First-principles data

According to GGA-PBE, Sn2GeSe3 (space group P-3m1) (+1.5% shear strain between [11-20] and [0001]) has an elastic strain energy of 0.863 meV per atom and a shearing stress (τ) of 0.709 GPa. At the GGA-PBE level, NbO (niobium monoxide) (space group Pm3̄m, No. 221) (+2% isotropic strain within the (001) plane) shows a density of states within about 0.2 eV of the Fermi energy of 0.424 states/eV per atom, an elastic strain energy of 16.89 meV per atom and a mean in-plane normal stress in the tension-positive convention of 10.29 GPa. At the GGA-PBEsol level, Ta₃NbCo₈ (space group R3m, No. 160) (in the ferromagnetic phase) shows a mean atomic volume of 12.2 Å³ per atom. According to SevenNet-0+D3(BJ) (machine-learned potential), NaBiZr₂O₆ (space group P4/mmm, No. 123) has a VRH shear modulus G of 57.42 GPa, a VRH Young's modulus of 154.3 GPa, an elastic stiffness coefficient c11 of 287.8 GPa, an elastic stiffness coefficient c12 of 77.43 GPa, an elastic stiffness coefficient c13 of 108.9 GPa and an elastic stiffness coefficient c33 of 320.6 GPa. At the GGA-PBE level, rock salt indium(III) nitride (space group Fm3̄m, No. 225) (-2.25% (001) biaxial strain, out-of-plane dimension fixed) shows a density of states within about 0.2 eV of the Fermi energy of 0.010 states/eV per atom, an elastic strain energy of 16.05 meV per atom and a mean in-plane normal stress in the tension-positive convention of -9.361 GPa. According to GGA-PBEsol, Hf₃ZrO₈ (space group P4̄2m, No. 111) (+1% isotropic strain within the (001) plane) (remark: doubtful) has a hole effective mass (harmonic mean over directions) of 1.524 m₀. According to CHGNet 0.3.0 (machine-learned potential), B2 ruthenium aluminide (space group Pm3̄m, No. 221) (+3% isotropic strain within the (001) plane) has an elastic strain energy of 15.68 meV per atom and a mean in-plane normal stress in the tension-positive convention of 6.327 GPa. According to LDA, Mo2Se3Te (space group Pmn21) has a hole effective mass (harmonic mean over directions) of 1.001 m₀. At the r²SCAN level, HfNbO₄ (space group P2₁/c, No. 14) (remark: doubtful) shows a density of states within about 0.4 eV of the Fermi energy of 0.522 states/eV per atom. According to GGA-PBEsol, CrMn₅GaGe (space group Amm2, No. 38) ([001]–[010] shear strain: +1.8%) (remark: doubtful) has a density of states within about 0.2 eV of the Fermi energy of 1.001 states/eV per atom, a spin polarisation near the Fermi level of 26.75 %, a largest single-site spin moment (m_max) of 1.578 μ_B, an elastic strain energy of 0.813 meV per atom and a shearing stress (τ) of 1.270 GPa. According to PET-OMat-S (machine-learned potential), MnCdZn₂O₄ (space group P3m1, No. 156) has a VRH shear modulus G of 31.94 GPa, a VRH Young's modulus of 87.26 GPa, an elastic stiffness coefficient c11 of 149.4 GPa, an elastic stiffness coefficient c12 of 83.73 GPa, an elastic stiffness coefficient c13 of 84.81 GPa and an elastic stiffness coefficient c33 of 173.5 GPa. According to r²SCAN, melilite-type Sr₂MgGe₂O₇ ([001] axis strained uniaxially by -0.5%) has a mean atomic volume of 14.8 Å³ per atom. At the GGA-PBE level, MnCo4Ni3 (space group P-4m2) (-1% uniaxial strain along [001]) shows a net spin moment of 1.48 μ_B/atom. According to LDA, Ge₃Si (space group P3̄m1, No. 164) (+2% (112̄0) biaxial strain, out-of-plane dimension fixed) has an elastic strain energy of 10.08 meV per atom and a mean in-plane normal stress in the tension-positive convention of 3.651 GPa. At the GGA-PBEsol level, Zn₃S₂Se (space group P3m1, No. 156) (remark: without LO-TO splitting) shows a maximum zone-center phonon frequency (no LO-TO splitting) of 334 1/cm. According to r2SCAN+rVV10, In₂CdF₄ (space group I4/mmm, No. 139) has an E_form of -1.99 eV per atom.